DFT results

crystal & symmetry & case & theory & remark & highest zone-center phonon frequency [cm-1] \\
\hline
InAl₄Sb₄P & Cm & - & DFT (PBEsol) & without LO-TO splitting & 392 \\
zirconium monogermanide (ZrGe) & Cmcm & biaxially strained by +1.5% in the (001) plane & PET-OMAD-S (machine-learned potential) & without LO-TO splitting & 244 \\
TiMoN & P4/nmm & on the lattice of HfMoN & DFT (PBEsol) & without LO-TO splitting & 554 \\
Ta₃NbCN₃ & Pm & - & DFT (PBEsol) & without LO-TO splitting & 693 \\
Li₂MgSnTe₄ & P2/m & - & DFT (r2SCAN) & without LO-TO splitting & 241 \\
BaRhAsO6 & P312 & - & DFT (r2SCAN) & without LO-TO splitting & 699 \\
InGa₅As₆ & P31m & under uniaxial strain of -3% in the [112̄0] direction & DFT (r2SCAN) & without LO-TO splitting & 278 \\
HfSn₃Zr₄N₂ & Fmmm & - & hybrid DFT (HSE06) & without LO-TO splitting & 571 \\
PbZnSe₂ & Cm & same cell size and shape as CdZnSe₂ & hybrid DFT (HSE06) & without LO-TO splitting & 259 \\
LiSr₂CuO₄ & P4/mmm & - & SevenNet-0 (machine-learned potential) & without LO-TO splitting & 496 \\
LuHBrI & P6₃mc & - & r2SCAN+D3(BJ) & without LO-TO splitting & 1037 \\
AlB₂P₂As & I4̄m2 & - & DFT (PBEsol) & without LO-TO splitting & 694 \\
Zn2OCl2 & P-3m1 & - & rVV10 & without LO-TO splitting & 376 \\
La₂Ni₃Ge & P6̄m2 & ε_biax = +1% in the (0001) plane, all other strains zero & hybrid DFT (HSE06) & without LO-TO splitting & 216 \\
InB₃N₄ & Pm & - & DFT (PBEsol) & without LO-TO splitting & 1221 \\
TaNbMoRh & P4mm & - & DFT (PBEsol) & without LO-TO splitting & 249 \\